Calculated properties

formula & symmetry & functional & logarithmic average phonon frequency ω_log [meV] & electron–phonon coupling constant times mean square phonon energy [meV²] \\
\hline
KB6 & Pm-3m, no. 221 & PBEsol & 68.0 & 1787 \\
OsO2 & Pa-3 & PBEsol & 46.6 & 1055 \\